Relaxed structures from a DFT study of Mn substituting for Sc at the Σ11 (113)[1-10] symmetric tilt grain boundary in L12 Al3Sc

They can include metastable forms and reference structures, such as a clean host or a free molecule. Learned potentials proposed many of the starting structures, and made any amorphous part.

A periodic cell (Al132MnSc43, net moment 3.3 μB), relaxed in r2SCAN with the first 24 atoms held:
176
Lattice="11.5587 0 0 -2.8897 9.5839 0 0 0 27.6791" pbc="T T T"
Al 4.335 4.705 0
Al 10.114 4.705 0
Sc 1.445 4.833 0
Sc 7.224 4.833 0
Al 0.033 9.565 0
Al 2.856 9.565 0
Al 5.812 9.565 0
Al 8.636 9.565 0
Al -0.01 2.573 1.354
Al 2.9 2.573 1.354
Al 5.769 2.573 1.354
Al 8.679 2.573 1.354
Al 1.445 7.404 1.386
Al 7.224 7.404 1.386
Sc -1.445 7.397 1.471
Sc 4.335 7.397 1.471
Sc -1.445 7.397 26.208
Sc 4.335 7.397 26.208
Al -0.01 2.573 26.325
Al 2.9 2.573 26.325
Al 5.769 2.573 26.325
Al 8.679 2.573 26.325
Al 1.445 7.404 26.293
Al 7.224 7.404 26.293
Sc 4.334 0.41 2.619
Sc 10.113 0.411 2.62
Al 1.445 0.464 2.563
Al 7.224 0.463 2.564
Al 0.008 5.188 2.558
Al 2.883 5.189 2.558
Al 5.787 5.188 2.558
Al 8.662 5.189 2.558
Sc 1.445 3.045 3.841
Al 4.335 3.045 3.814
Sc 7.226 3.044 3.841
Al 10.114 3.045 3.817
Al 0.003 7.84 3.858
Al 2.888 7.84 3.858
Al 5.782 7.84 3.857
Al 8.666 7.841 3.858
Sc -1.444 5.655 5.047
Al 0.002 0.871 5.077
Al 2.885 0.869 5.077
Al 5.784 0.87 5.076
Al 8.666 0.871 5.078
Al 1.445 5.661 5.061
Sc 4.335 5.654 5.05
Al 7.226 5.661 5.059
Al -0.003 3.484 6.318
Al 2.89 3.484 6.313
Al 5.779 3.484 6.313
Al 8.673 3.485 6.318
Al -1.444 8.268 6.322
Sc 1.445 8.275 6.32
Al 4.335 8.27 6.32
Sc 7.225 8.274 6.315
Sc 1.449 1.301 7.548
Al 4.334 1.308 7.546
Sc 7.221 1.303 7.549
Al 10.115 1.308 7.547
Al -0.003 6.087 7.548
Al 2.891 6.088 7.545
Al 5.778 6.089 7.545
Al 8.673 6.088 7.548
Al 1.452 3.908 8.808
Sc 4.335 3.927 8.795
Al 7.218 3.91 8.81
Sc 10.114 3.917 8.831
Al 0.005 8.706 8.784
Al 2.885 8.706 8.785
Al 5.785 8.706 8.778
Al 8.667 8.704 8.778
Al 0.021 1.742 10.012
Al 2.902 1.735 10.019
Al 5.766 1.734 10.018
Al 8.651 1.741 10.012
Al -1.444 6.527 10.042
Sc 1.453 6.527 10.015
Sc 7.216 6.527 10.016
Al 4.334 6.512 10.052
Sc -1.456 9.157 11.221
Sc 4.348 9.152 11.22
Al 2.925 4.334 11.336
Al 5.742 4.336 11.338
Al 0.036 4.375 11.3
Al 8.635 4.378 11.302
Al 1.448 9.146 11.3
Al 7.223 9.126 11.285
Mn 4.336 2.1 12.209
Sc 10.115 2.191 12.387
Al 1.572 2.171 12.508
Al 7.102 2.173 12.507
Al 0.005 7.019 12.485
Al 2.902 7.009 12.487
Al 5.763 6.998 12.489
Al 8.671 7.006 12.487
Al 0.046 0.036 13.834
Al 2.877 0.02 13.794
Al 5.792 0.025 13.793
Al 8.62 0.038 13.834
Sc 1.429 4.783 13.847
Al -1.445 4.88 13.835
Al 4.333 4.888 13.807
Sc 7.24 4.785 13.851
Sc 4.329 2.223 15.146
Al 1.416 2.209 15.239
Al 7.244 2.205 15.237
Al -0.021 7.019 15.188
Al 2.902 7.03 15.182
Al 5.767 7.039 15.184
Al 8.684 7.029 15.19
Sc 10.11 2.194 15.318
Al 1.443 9.159 16.339
Al 0.002 4.41 16.391
Al 2.89 4.406 16.359
Al 5.774 4.402 16.359
Al 8.665 4.409 16.393
Al 7.222 9.129 16.399
Sc -1.443 9.189 16.442
Sc 4.329 9.193 16.444
Al 2.902 1.762 17.645
Al 5.763 1.764 17.644
Al -1.445 6.555 17.647
Al 4.332 6.551 17.632
Al 0.004 1.754 17.688
Al 8.661 1.753 17.689
Sc 7.219 6.545 17.661
Sc 1.447 6.559 17.651
Al 1.446 3.933 18.87
Sc 4.333 3.943 18.863
Al 7.22 3.929 18.875
Sc 10.112 3.935 18.874
Al 0.003 8.73 18.887
Al 2.882 8.73 18.886
Al 5.78 8.722 18.897
Al 8.665 8.722 18.898
Sc 1.449 1.321 20.128
Al 4.334 1.327 20.127
Sc 7.218 1.319 20.129
Al 10.113 1.322 20.149
Al -0.001 6.107 20.131
Al 2.888 6.106 20.128
Al 5.776 6.104 20.131
Al 8.669 6.105 20.135
Al 0 3.5 21.365
Al 2.891 3.501 21.362
Al 5.777 3.499 21.363
Al 8.668 3.499 21.367
Al -1.445 8.281 21.354
Sc 1.444 8.29 21.358
Al 4.332 8.282 21.355
Sc 7.222 8.284 21.366
Al 0.003 0.88 22.602
Al 2.887 0.881 22.6
Al 5.782 0.88 22.601
Al 8.665 0.88 22.603
Sc -1.445 5.666 22.631
Al 1.444 5.673 22.619
Sc 4.333 5.666 22.627
Al 7.223 5.671 22.623
Sc 1.445 3.052 23.838
Sc 7.223 3.051 23.839
Al 0.002 7.849 23.82
Al 2.887 7.847 23.82
Al 5.78 7.848 23.821
Al 8.667 7.848 23.822
Al 4.334 3.053 23.863
Al 10.113 3.052 23.864
Sc 4.335 0.414 25.058
Sc 10.114 0.413 25.06
Al 1.445 0.468 25.117
Al 7.224 0.467 25.116
Al 0.008 5.191 25.121
Al 2.881 5.193 25.12
Al 5.787 5.191 25.12
Al 8.66 5.192 25.122

A periodic cell (Al132MnSc43, net moment 2.8 μB), relaxed in r2SCAN with the first 24 atoms held:
176
Lattice="11.5587 0 0 -2.8897 9.5839 0 0 0 27.6791" pbc="T T T"
Al 4.335 4.705 0
Al 10.114 4.705 0
Sc 1.445 4.833 0
Sc 7.224 4.833 0
Al 0.033 9.565 0
Al 2.856 9.565 0
Al 5.812 9.565 0
Al 8.636 9.565 0
Al -0.01 2.573 1.354
Al 2.9 2.573 1.354
Al 5.769 2.573 1.354
Al 8.679 2.573 1.354
Al 1.445 7.404 1.386
Al 7.224 7.404 1.386
Sc -1.445 7.397 1.471
Sc 4.335 7.397 1.471
Sc -1.445 7.397 26.208
Sc 4.335 7.397 26.208
Al -0.01 2.573 26.325
Al 2.9 2.573 26.325
Al 5.769 2.573 26.325
Al 8.679 2.573 26.325
Al 1.445 7.404 26.293
Al 7.224 7.404 26.293
Sc 4.334 0.414 2.62
Sc 10.113 0.412 2.62
Al 1.445 0.465 2.565
Al 7.224 0.464 2.562
Al 0.009 5.191 2.558
Al 2.882 5.192 2.561
Al 5.788 5.191 2.562
Al 8.661 5.191 2.558
Sc 1.446 3.048 3.837
Sc 7.225 3.045 3.842
Al 4.334 3.052 3.818
Al 10.116 3.05 3.813
Al 0.002 7.845 3.856
Al 2.886 7.845 3.858
Al 5.783 7.844 3.857
Al 8.667 7.846 3.856
Sc -1.444 5.662 5.048
Al 0.005 0.874 5.075
Al 2.885 0.875 5.077
Al 5.78 0.875 5.076
Al 8.668 0.873 5.075
Al 1.447 5.668 5.057
Sc 4.335 5.668 5.062
Al 7.224 5.67 5.056
Al 0.002 3.494 6.312
Al 2.89 3.495 6.312
Al 5.775 3.496 6.313
Al 8.673 3.495 6.312
Al -1.443 8.278 6.318
Sc 1.45 8.283 6.317
Al 4.335 8.279 6.338
Sc 7.219 8.284 6.316
Al 4.342 1.311 7.545
Sc 7.225 1.32 7.521
Al 10.106 1.311 7.546
Al 0.001 6.101 7.537
Al 8.671 6.101 7.539
Sc 1.445 1.306 7.553
Al 2.895 6.108 7.551
Al 5.774 6.108 7.552
Al 1.447 3.925 8.79
Sc 4.338 3.935 8.806
Al 7.223 3.911 8.8
Sc 10.11 3.931 8.807
Al 0.017 8.72 8.781
Al 2.917 8.729 8.834
Al 5.752 8.726 8.833
Al 8.655 8.716 8.781
Al -0.007 1.742 9.993
Al 2.9 1.744 9.994
Al 5.808 1.703 10.015
Al 8.639 1.7 10.015
Al -1.446 6.548 10.035
Sc 1.431 6.535 9.999
Sc 7.238 6.522 10
Al 4.335 6.597 10.06
Sc -1.444 9.18 11.219
Al 0.008 4.404 11.285
Al 2.889 4.422 11.279
Al 5.784 4.408 11.283
Al 8.656 4.391 11.289
Al 1.501 9.137 11.28
Al 7.167 9.129 11.278
Mn 4.335 9.197 11.288
Al 7.225 2.135 12.421
Al 1.447 2.181 12.447
Sc 4.322 2.231 12.374
Sc 10.127 2.215 12.377
Al 2.915 7.065 12.449
Al 5.753 7.061 12.447
Al 0.011 7.035 12.479
Al 8.657 7.03 12.477
Al 0.033 0.012 13.823
Al 2.857 0.018 13.821
Al 5.808 0.006 13.807
Al 8.631 0.002 13.804
Sc 1.445 4.759 13.826
Sc 7.223 4.752 13.824
Al -1.446 4.882 13.832
Al 4.333 4.912 13.813
Al 1.44 2.184 15.214
Al 7.217 2.171 15.19
Al -0.017 7.013 15.174
Al 2.893 7.023 15.158
Al 5.772 7.021 15.155
Al 8.682 7.012 15.173
Sc 4.329 2.188 15.295
Sc 10.108 2.183 15.296
Al 0.006 4.396 16.376
Al 2.878 4.4 16.374
Al 5.783 4.397 16.366
Al 8.661 4.395 16.372
Al 1.44 9.127 16.388
Al 7.224 9.123 16.388
Sc -1.447 9.176 16.446
Sc 4.332 9.173 16.429
Al -1.447 6.538 17.639
Al 4.333 6.542 17.626
Sc 7.221 6.539 17.65
Al 0.001 1.742 17.679
Al 2.883 1.743 17.68
Al 5.779 1.74 17.674
Al 8.663 1.738 17.675
Sc 1.443 6.542 17.653
Al 1.443 3.924 18.875
Sc 4.334 3.93 18.858
Al 7.222 3.921 18.872
Sc 10.11 3.925 18.863
Al 0.001 8.711 18.896
Al 2.886 8.711 18.893
Al 5.779 8.709 18.892
Al 8.663 8.71 18.896
Sc 1.443 1.307 20.134
Al 4.333 1.315 20.14
Sc 7.223 1.307 20.131
Al 10.112 1.313 20.142
Al -0.004 6.095 20.13
Al 2.889 6.096 20.129
Al 5.776 6.095 20.128
Al 8.668 6.094 20.13
Al -0.003 3.492 21.363
Al 2.89 3.493 21.363
Al 5.776 3.492 21.362
Al 8.669 3.491 21.363
Al -1.447 8.271 21.357
Sc 1.443 8.279 21.363
Al 4.333 8.271 21.354
Sc 7.222 8.278 21.364
Al 0.002 0.873 22.603
Al 2.887 0.875 22.603
Al 5.782 0.874 22.602
Al 8.665 0.874 22.602
Sc -1.446 5.659 22.629
Al 1.444 5.666 22.62
Sc 4.333 5.66 22.629
Al 7.223 5.665 22.62
Sc 1.444 3.047 23.838
Sc 7.223 3.047 23.837
Al 0.001 7.843 23.821
Al 2.887 7.843 23.821
Al 5.781 7.843 23.821
Al 8.666 7.842 23.822
Al 4.333 3.049 23.863
Al 10.113 3.048 23.863
Sc 4.335 0.412 25.059
Sc 10.113 0.411 25.059
Al 1.444 0.465 25.118
Al 7.224 0.466 25.117
Al 0.008 5.189 25.12
Al 2.881 5.191 25.121
Al 5.786 5.189 25.12
Al 8.66 5.191 25.121

A periodic cell (Al132MnSc43, net moment 2.9 μB), relaxed in r2SCAN with the first 24 atoms held:
176
Lattice="11.5587 0 0 -2.8897 9.5839 0 0 0 27.6791" pbc="T T T"
Al 4.335 4.705 0
Al 10.114 4.705 0
Sc 1.445 4.833 0
Sc 7.224 4.833 0
Al 0.033 9.565 0
Al 2.856 9.565 0
Al 5.812 9.565 0
Al 8.636 9.565 0
Al -0.01 2.573 1.354
Al 2.9 2.573 1.354
Al 5.769 2.573 1.354
Al 8.679 2.573 1.354
Al 1.445 7.404 1.386
Al 7.224 7.404 1.386
Sc -1.445 7.397 1.471
Sc 4.335 7.397 1.471
Sc -1.445 7.397 26.208
Sc 4.335 7.397 26.208
Al -0.01 2.573 26.325
Al 2.9 2.573 26.325
Al 5.769 2.573 26.325
Al 8.679 2.573 26.325
Al 1.445 7.404 26.293
Al 7.224 7.404 26.293
Sc 4.334 0.412 2.614
Sc 10.113 0.41 2.62
Al 1.446 0.465 2.56
Al 7.223 0.466 2.565
Al 0.009 5.191 2.554
Al 2.882 5.191 2.555
Al 5.788 5.19 2.557
Al 8.662 5.191 2.556
Sc 1.446 3.048 3.838
Al 4.336 3.05 3.813
Al 10.114 3.052 3.81
Sc 7.225 3.054 3.85
Al 0.005 7.842 3.855
Al 2.886 7.843 3.857
Al 5.78 7.842 3.856
Al 8.668 7.841 3.856
Sc -1.448 5.663 5.045
Sc 4.34 5.661 5.046
Al 0.005 0.875 5.071
Al 2.889 0.875 5.072
Al 5.781 0.875 5.073
Al 8.662 0.874 5.073
Al 1.446 5.668 5.051
Al 7.225 5.67 5.069
Al -0.002 3.496 6.303
Al 2.894 3.496 6.303
Al 5.782 3.503 6.318
Al 8.667 3.503 6.318
Al -1.452 8.267 6.328
Sc 1.445 8.275 6.323
Al 4.343 8.266 6.327
Sc 7.224 8.286 6.294
Sc 1.442 1.309 7.535
Al 4.337 1.316 7.524
Sc 7.229 1.31 7.534
Al 10.111 1.301 7.534
Al -0.016 6.096 7.541
Al 2.906 6.099 7.541
Al 5.808 6.106 7.588
Al 8.642 6.104 7.588
Al 1.444 3.928 8.784
Sc 4.321 3.92 8.792
Sc 10.128 3.905 8.792
Al 7.225 3.976 8.811
Al -0.01 8.709 8.773
Al 2.902 8.709 8.773
Al 5.808 8.669 8.796
Al 8.641 8.666 8.796
Al 0 1.73 9.982
Al 2.887 1.746 9.981
Al 8.663 1.746 9.979
Al 5.789 1.76 9.977
Al -1.501 6.539 10.024
Sc 1.444 6.543 9.997
Al 4.39 6.546 10.025
Mn 7.224 6.531 10.033
Al 7.223 9.075 11.239
Sc -1.432 9.192 11.221
Sc 4.321 9.205 11.219
Al -0.006 4.41 11.27
Al 2.893 4.413 11.27
Al 5.815 4.442 11.258
Al 8.634 4.439 11.258
Al 1.445 9.123 11.272
Al 1.445 2.189 12.439
Sc 4.341 2.203 12.353
Al 7.227 2.201 12.439
Sc 10.109 2.192 12.351
Al 5.798 7.005 12.439
Al 8.649 7.001 12.439
Al -0.021 7.014 12.462
Al 2.909 7.017 12.461
Al 0.035 0.027 13.821
Al 2.855 0.029 13.824
Al 5.81 0.025 13.824
Al 8.63 0.021 13.818
Sc 1.444 4.767 13.807
Al -1.455 4.883 13.821
Al 4.343 4.89 13.82
Sc 7.224 4.746 13.86
Al 1.441 2.191 15.212
Al 7.218 2.183 15.218
Al -0.013 7.014 15.172
Al 2.897 7.016 15.171
Al 5.766 7.01 15.176
Al 8.681 7.008 15.177
Sc 4.331 2.196 15.296
Sc 10.107 2.191 15.289
Al 0.007 4.398 16.377
Al 2.877 4.401 16.379
Al 5.785 4.395 16.389
Al 8.661 4.396 16.387
Al 1.442 9.122 16.38
Al 7.223 9.119 16.378
Sc -1.449 9.175 16.436
Sc 4.333 9.174 16.437
Al -1.446 6.54 17.638
Al 4.333 6.54 17.638
Al 0 1.746 17.677
Al 2.883 1.745 17.679
Al 5.779 1.744 17.681
Al 8.665 1.743 17.681
Sc 1.443 6.542 17.661
Sc 7.223 6.54 17.661
Al 1.442 3.923 18.877
Sc 4.332 3.927 18.872
Al 7.222 3.922 18.883
Sc 10.113 3.927 18.872
Al -0.001 8.713 18.895
Al 2.885 8.713 18.895
Al 5.78 8.713 18.897
Al 8.664 8.714 18.896
Sc 1.443 1.31 20.134
Al 4.333 1.315 20.143
Sc 7.223 1.308 20.137
Al 10.112 1.315 20.144
Al -0.003 6.096 20.134
Al 2.889 6.095 20.134
Al 5.777 6.095 20.135
Al 8.668 6.095 20.135
Al -0.002 3.493 21.367
Al 2.889 3.493 21.368
Al 5.776 3.493 21.367
Al 8.669 3.493 21.368
Al -1.447 8.273 21.357
Sc 1.443 8.279 21.364
Al 4.333 8.273 21.358
Sc 7.222 8.28 21.366
Al 0.002 0.875 22.605
Al 2.886 0.875 22.605
Al 5.782 0.874 22.605
Al 8.666 0.875 22.605
Sc -1.446 5.66 22.631
Al 1.444 5.666 22.623
Sc 4.333 5.66 22.632
Al 7.223 5.666 22.624
Sc 1.444 3.048 23.84
Sc 7.223 3.048 23.841
Al 0.002 7.844 23.822
Al 2.887 7.843 23.822
Al 5.781 7.844 23.822
Al 8.666 7.844 23.823
Al 4.333 3.049 23.865
Al 10.113 3.049 23.866
Sc 4.334 0.411 25.061
Sc 10.114 0.412 25.061
Al 1.445 0.466 25.118
Al 7.224 0.466 25.119
Al 0.008 5.19 25.122
Al 2.88 5.191 25.123
Al 5.787 5.189 25.123
Al 8.66 5.191 25.123

A periodic cell (Al132MnSc43, net moment 4.3 μB), relaxed in r2SCAN with the first 24 atoms held:
176
Lattice="11.5587 0 0 -2.8897 9.5839 0 0 0 27.6791" pbc="T T T"
Al 4.335 4.705 0
Al 10.114 4.705 0
Sc 1.445 4.833 0
Sc 7.224 4.833 0
Al 0.033 9.565 0
Al 2.856 9.565 0
Al 5.812 9.565 0
Al 8.636 9.565 0
Al -0.01 2.573 1.354
Al 2.9 2.573 1.354
Al 5.769 2.573 1.354
Al 8.679 2.573 1.354
Al 1.445 7.404 1.386
Al 7.224 7.404 1.386
Sc -1.445 7.397 1.471
Sc 4.335 7.397 1.471
Sc -1.445 7.397 26.208
Sc 4.335 7.397 26.208
Al -0.01 2.573 26.325
Al 2.9 2.573 26.325
Al 5.769 2.573 26.325
Al 8.679 2.573 26.325
Al 1.445 7.404 26.293
Al 7.224 7.404 26.293
Sc 4.334 0.412 2.617
Sc 10.114 0.412 2.617
Al 1.445 0.465 2.559
Al 7.225 0.466 2.56
Al 0.009 5.19 2.555
Al 2.883 5.19 2.554
Al 5.788 5.189 2.554
Al 8.662 5.19 2.554
Sc 1.446 3.047 3.835
Al 4.336 3.05 3.812
Sc 7.225 3.048 3.837
Al 10.115 3.05 3.812
Al 0.003 7.843 3.854
Al 2.888 7.844 3.855
Al 5.782 7.844 3.854
Al 8.666 7.844 3.854
Sc -1.444 5.661 5.045
Sc 4.337 5.66 5.043
Al 0.003 0.876 5.072
Al 2.887 0.876 5.073
Al 5.782 0.876 5.071
Al 8.666 0.876 5.071
Al 1.446 5.665 5.051
Al 7.225 5.666 5.053
Al 0 3.492 6.307
Al 2.892 3.492 6.307
Al 5.78 3.493 6.306
Al 8.67 3.494 6.307
Al -1.445 8.275 6.319
Sc 1.446 8.279 6.312
Al 4.337 8.274 6.315
Sc 7.225 8.281 6.306
Sc 1.445 1.314 7.547
Al 4.334 1.319 7.529
Sc 7.226 1.31 7.538
Al 10.116 1.316 7.53
Al -0.004 6.095 7.537
Al 2.894 6.095 7.535
Al 5.782 6.095 7.54
Al 8.67 6.096 7.541
Al 1.445 3.927 8.8
Sc 4.334 3.932 8.799
Al 7.226 3.924 8.795
Sc 10.116 3.931 8.8
Al 0 8.719 8.776
Al 2.89 8.717 8.773
Al 5.787 8.714 8.775
Al 8.666 8.715 8.778
Al 5.783 1.748 9.988
Al 8.672 1.746 9.989
Al 0.004 1.753 9.997
Al 2.885 1.756 9.998
Al -1.437 6.537 10.041
Al 4.328 6.535 10.04
Sc 7.225 6.535 10.021
Sc 1.445 6.552 9.983
Sc -1.442 9.186 11.231
Sc 4.334 9.176 11.222
Al 0.029 4.412 11.327
Al 2.861 4.412 11.324
Al 5.777 4.395 11.292
Al 8.676 4.396 11.295
Al 1.443 9.115 11.29
Al 7.227 9.115 11.289
Sc 4.345 2.174 12.369
Sc 10.11 2.173 12.37
Al 1.449 2.24 12.468
Al 7.228 2.184 12.454
Al 0.016 6.987 12.492
Al 2.872 6.986 12.491
Al 5.754 7.002 12.492
Al 8.698 7 12.492
Al 0.053 0.032 13.839
Al 2.849 0.024 13.838
Al 8.621 0.005 13.838
Mn 1.444 4.761 13.838
Sc 7.223 4.758 13.839
Al -1.368 4.862 13.838
Al 4.255 4.865 13.837
Al 2.92 9.581 13.839
Al 1.439 2.24 15.207
Al 7.217 2.183 15.222
Al 0.013 6.986 15.186
Al 2.869 6.988 15.185
Al 5.751 7.002 15.184
Al 8.696 7 15.185
Sc 4.335 2.174 15.308
Sc 10.1 2.174 15.307
Al 0.026 4.411 16.35
Al 2.855 4.412 16.351
Al 5.774 4.394 16.384
Al 8.67 4.397 16.384
Al 1.439 9.114 16.386
Al 7.224 9.115 16.386
Sc -1.446 9.186 16.446
Sc 4.33 9.176 16.455
Al -1.44 6.538 17.637
Al 4.325 6.536 17.637
Al 5.777 1.749 17.688
Al 8.667 1.746 17.689
Al -0.001 1.754 17.679
Al 2.881 1.755 17.68
Sc 7.222 6.535 17.656
Sc 1.443 6.551 17.695
Al 1.441 3.927 18.877
Sc 4.33 3.932 18.878
Al 7.222 3.925 18.882
Sc 10.113 3.93 18.878
Al -0.004 8.718 18.901
Al 2.886 8.717 18.904
Al 5.783 8.713 18.902
Al 8.662 8.715 18.899
Sc 1.442 1.315 20.13
Al 4.331 1.32 20.149
Sc 7.223 1.31 20.139
Al 10.113 1.317 20.148
Al -0.007 6.095 20.141
Al 2.891 6.094 20.142
Al 5.779 6.096 20.138
Al 8.666 6.096 20.137
Al -0.003 3.493 21.371
Al 2.889 3.493 21.372
Al 5.777 3.494 21.371
Al 8.667 3.494 21.372
Al -1.448 8.275 21.358
Sc 1.443 8.278 21.366
Al 4.334 8.274 21.362
Sc 7.222 8.28 21.372
Al 0.002 0.876 22.606
Al 2.887 0.877 22.605
Al 5.781 0.875 22.608
Al 8.665 0.876 22.608
Sc -1.447 5.661 22.633
Al 1.443 5.665 22.627
Sc 4.334 5.66 22.635
Al 7.223 5.666 22.625
Sc 1.444 3.047 23.844
Sc 7.223 3.048 23.842
Al 0.001 7.844 23.823
Al 2.887 7.844 23.824
Al 5.781 7.845 23.824
Al 8.666 7.843 23.824
Al 4.333 3.049 23.866
Al 10.113 3.05 23.867
Sc 4.334 0.412 25.061
Sc 10.114 0.412 25.062
Al 1.444 0.466 25.12
Al 7.224 0.467 25.12
Al 0.008 5.189 25.123
Al 2.88 5.191 25.124
Al 5.787 5.189 25.124
Al 8.659 5.191 25.124

A slab (Al132MnSc43, net moment 3.6 μB), relaxed in r2SCAN with the first 24 atoms held:
176
Lattice="11.5587 0 0 -2.8897 9.5839 0 0 0 39.16" pbc="T T F"
Sc -1.445 7.403 18.724
Sc 4.334 7.403 18.724
Al -0.007 2.579 18.839
Al 2.896 2.579 18.839
Al 5.773 2.579 18.839
Al 8.675 2.579 18.839
Al 1.444 7.412 18.81
Al 7.224 7.412 18.81
Al 4.334 4.71 20.189
Al 10.114 4.71 20.189
Sc 1.444 4.84 20.193
Sc 7.224 4.84 20.193
Al 0.034 9.574 20.193
Al 2.855 9.574 20.193
Al 5.814 9.574 20.193
Al 8.635 9.574 20.193
Al -0.008 2.581 21.546
Al 2.897 2.581 21.546
Al 5.772 2.581 21.546
Al 8.677 2.581 21.546
Al 1.444 7.412 21.581
Al 7.224 7.412 21.581
Sc -1.445 7.401 21.663
Sc 4.334 7.401 21.663
Sc 1.445 4.728 6.496
Sc 7.224 4.728 6.496
Al -1.444 4.983 6.55
Al 4.335 4.983 6.55
Al 0.081 9.555 6.59
Al 2.809 9.556 6.589
Al 5.86 9.555 6.59
Al 8.588 9.556 6.59
Al 1.444 2.104 7.559
Al 7.224 2.104 7.559
Al 0.026 6.991 7.623
Al 2.865 6.991 7.622
Al 5.805 6.991 7.623
Al 8.644 6.991 7.622
Sc 4.335 2.244 7.659
Sc 10.114 2.244 7.659
Al -0.001 4.364 8.936
Al 2.89 4.364 8.937
Al 5.778 4.364 8.936
Al 8.67 4.364 8.937
Sc -1.445 9.121 8.988
Sc 4.335 9.121 8.988
Al 1.445 9.154 8.992
Al 7.224 9.154 8.992
Al 2.877 1.758 10.149
Al 8.657 1.758 10.15
Al -1.445 6.513 10.123
Al 4.335 6.513 10.123
Al 0.012 1.759 10.151
Al 5.792 1.759 10.151
Sc 1.445 6.519 10.216
Sc 7.224 6.519 10.216
Al 1.445 3.928 11.433
Sc 4.335 3.928 11.42
Al 7.224 3.927 11.433
Sc 10.114 3.928 11.42
Al -0.005 8.705 11.429
Al 2.896 8.705 11.429
Al 5.774 8.705 11.429
Al 8.676 8.705 11.429
Sc 1.445 1.318 12.645
Al 4.335 1.313 12.64
Sc 7.224 1.318 12.645
Al 10.114 1.313 12.64
Al -0.006 6.099 12.666
Al 2.896 6.099 12.666
Al 5.774 6.098 12.666
Al 8.675 6.099 12.666
Al -0.004 3.491 13.894
Al 2.893 3.491 13.894
Al 5.775 3.491 13.894
Al 8.673 3.491 13.894
Al -1.445 8.283 13.896
Sc 1.445 8.287 13.885
Al 4.334 8.283 13.896
Sc 7.224 8.287 13.886
Al 0.001 0.883 15.119
Al 2.887 0.883 15.12
Al 5.781 0.883 15.119
Al 8.666 0.883 15.12
Al 1.445 5.669 15.141
Al 7.224 5.669 15.141
Sc -1.445 5.663 15.163
Sc 4.335 5.663 15.163
Al 0.002 7.85 16.343
Al 2.886 7.85 16.342
Al 5.781 7.85 16.343
Al 8.666 7.85 16.343
Sc 1.445 3.052 16.358
Al 4.334 3.052 16.385
Sc 7.224 3.052 16.358
Al 10.114 3.052 16.386
Sc 4.334 0.418 17.576
Sc 10.113 0.418 17.576
Al 1.445 0.47 17.634
Al 7.224 0.47 17.633
Al 0.01 5.196 17.64
Al 2.88 5.196 17.641
Al 5.789 5.196 17.64
Al 8.659 5.196 17.641
Al 0.009 5.198 22.747
Al 2.879 5.198 22.745
Al 5.789 5.197 22.745
Al 8.659 5.198 22.746
Sc 4.334 0.419 22.805
Sc 10.114 0.419 22.806
Al 1.444 0.47 22.752
Al 7.224 0.47 22.752
Sc 1.443 3.053 24.023
Al 4.334 3.054 24.003
Sc 7.226 3.052 24.021
Al 10.114 3.054 24.008
Al 5.781 7.854 24.05
Al 0.001 7.854 24.051
Al 2.888 7.854 24.05
Al 8.667 7.854 24.05
Sc -1.444 5.67 25.235
Al 1.443 5.675 25.232
Sc 4.333 5.669 25.233
Al 7.226 5.674 25.229
Al 0.001 0.881 25.261
Al 2.885 0.878 25.259
Al 5.784 0.878 25.258
Al 8.667 0.881 25.26
Al 0 3.498 26.496
Al 2.881 3.497 26.484
Al 5.787 3.495 26.482
Al 8.67 3.495 26.494
Al -1.444 8.278 26.525
Sc 1.444 8.29 26.515
Al 4.334 8.28 26.519
Sc 7.225 8.292 26.512
Sc 1.441 1.321 27.726
Al 4.334 1.32 27.704
Sc 7.228 1.318 27.725
Al 10.114 1.323 27.726
Al 0.007 6.091 27.734
Al 2.878 6.092 27.724
Al 5.787 6.091 27.717
Al 8.666 6.09 27.725
Sc 4.333 3.914 28.911
Al 1.443 3.912 29.035
Al 7.225 3.902 29.024
Sc 10.114 3.908 28.966
Al 0.01 8.736 29.008
Al 2.874 8.737 29.007
Al 5.795 8.73 28.998
Al 8.656 8.73 29.002
Al 0.012 1.757 30.224
Al 2.88 1.753 30.175
Al 5.787 1.753 30.173
Al 8.656 1.755 30.224
Al -1.445 6.544 30.169
Sc 1.447 6.525 30.2
Al 4.334 6.536 30.158
Sc 7.221 6.498 30.175
Al 2.934 4.367 31.526
Al 5.735 4.354 31.518
Sc -1.456 9.21 31.483
Sc 4.344 9.205 31.474
Al 0.01 4.37 31.576
Al 8.657 4.356 31.566
Al 7.223 9.065 31.581
Al 1.443 9.152 31.678
Mn 4.334 2.19 32.286
Al 1.519 2.325 32.615
Al 7.151 2.316 32.617
Al 5.692 6.931 32.561
Al 8.747 6.94 32.567
Al -0.101 6.966 32.575
Al 2.998 6.955 32.567
Sc 10.115 2.095 32.665
